formula	symmetry	case	functional	remark	result
Mo₂S₂SeTe	P3m1, #156	neutral Mo-site vacancy (next to 6 S), supercell size: 24 atoms	PBE+D3(BJ)	doubtful: the moment doesn't fit the electron count, so bands are partly filled on this k-mesh	calculated energy gap between occupied and unoccupied states 0.000 eV
ottemannite Sn₂S₃	Pnma, #62	Bi-on-Sn substitution (site 1 of 2), 12.5% Bi doping	DFT (r2SCAN)	-	calculated energy gap between occupied and unoccupied states 0.000 eV
K₂PdCl₄ (potassium palladium chloride)	P4/mmm, #123	+0.75% biaxial strain in the (001) plane	HSEsol	-	calculated energy gap between occupied and unoccupied states 3.179 eV
NaBiF2Br2	P4mm	neutral Br-on-Na antisite, under +2% of biaxial strain in the (001) plane, 24-atom cell	DFT (LDA)	-	calculated energy gap between occupied and unoccupied states 0.290 eV
Si₂SnGe	Pmm2, #25	In-on-Si substitution (next to 4 Sn), 1 of 12 replaced	DFT-PBEsol	-	calculated energy gap between occupied and unoccupied states 0.000 eV
β-Si₃N₄	-	Ge-on-N substitution (site 1 of 2), 1 of 16 replaced	DFT-PBEsol	-	calculated energy gap between occupied and unoccupied states 0.000 eV
In2Ga3AlSb6	P1	-	DFT (r2SCAN)	-	calculated energy gap between occupied and unoccupied states 0.037 eV
AlGa₃N₂P₂	P3m1, #156	Pb-on-Al substitution, 1 of 4 replaced	DFT-PBEsol	-	calculated energy gap between occupied and unoccupied states 0.000 eV
Ga₅As₃Sb₂	Cm, #8	neutral Sb-on-As antisite defect (site 1 of 3), supercell size: 30 atoms	DFT-PBEsol	-	calculated energy gap between occupied and unoccupied states 0.082 eV
half-Heusler BiPtY	-	-	DFT-PBEsol	-	calculated energy gap between occupied and unoccupied states 0.000 eV
normal spinel SnZn₂O₄	-	-	B3LYP	-	calculated energy gap between occupied and unoccupied states 2.425 eV
Ge₃Si₅	R3m, #160	neutral Ge-site vacancy (site 2 of 3), supercell size: 32 atoms	DFT-PBE	-	calculated energy gap between occupied and unoccupied states 0.000 eV
CdZnO₂ (cadmium zinc oxide)	P3m1, #156	Cu-on-Zn substitution, (0001) biaxial strain ε_∥ = -2.4% (ordered-cell indexing), 1 of 9 sublattice sites	DFT-PBEsol	-	calculated energy gap between occupied and unoccupied states 0.000 eV
WMoS2Te2	P3m1	-	DFT-PBE	-	calculated energy gap between occupied and unoccupied states 0.195 eV
Sn3Si5Ge8	P1	neutral Sn vacancy (site 2 of 3), 32-atom cell	rSCAN	-	calculated energy gap between occupied and unoccupied states 0.000 eV
InGaAsSb	R3m, #160	neutral Ga self-interstitial, supercell size: 28 atoms	DFT-PBE	-	calculated energy gap between occupied and unoccupied states 0.000 eV
CuAlTe₂ (copper aluminum telluride)	P3m1, #156	Cl-on-Te substitution (next to 3 Al and 1 Cu), 5.56% Cl doping	HSE06+D3(BJ)	-	calculated energy gap between occupied and unoccupied states 0.456 eV; total magnetic moment per cell 0.990 μB; highest spin magnetic moment among all atomic sites 0.059 μB
HgCdSTe	Pmm2, #25	P-on-Te substitution, 12.5% P doping	PW91	-	calculated energy gap between occupied and unoccupied states 0.000 eV
GeBiSbTe₄	R3m, #160	neutral Te-on-Sb antisite defect, supercell size: 28 atoms	rev-vdW-DF2	-	calculated energy gap between occupied and unoccupied states 0.000 eV
Ge3Si	P63mc	under -1.6% of biaxial strain in the (0001) plane	DFT-PBEsol	-	calculated energy gap between occupied and unoccupied states 0.084 eV
Sn2Pt2S7Se	P3m1	neutral Sn interstitial, 36-atom cell	DFT-PBEsol	-	calculated energy gap between occupied and unoccupied states 0.000 eV
Ga₂In₄PNAs₄	C222, #21	S-on-As substitution (site 2 of 2), 25% S doping	r2SCAN+D3(BJ)	-	calculated energy gap between occupied and unoccupied states 0.000 eV
Sn₇Si (tin silicide)	P4̄3m, #215	-	hybrid DFT (HSE06)	doubtful: the step to a band edge, which was taken from another method's bands, may not hold here	calculated energy gap between occupied and unoccupied states 0.000 eV
WMoTe₄ (tungsten molybdenum telluride)	P6̄m2, #187	In-on-Mo substitution, 1 of 4 replaced	hybrid DFT (HSE06)	doubtful: the step to a band edge, which was taken from another method's bands, may not hold here	calculated energy gap between occupied and unoccupied states 0.000 eV